the head-to-tail 90° domain wall on the (011) plane in Pca21 ZrO₂ (a twin that exchanges b and c, by the operation (a,c,b)) was studied in r²SCAN+rVV10, where its mean Zr bond length in the bulk-like region of a domain equals 2.160 angstrom, its mean bond length of Zr at the wall equals 2.167 angstrom and its mean zirconium bond length at the transition state of the moving domain wall equals 2.182 angstrom.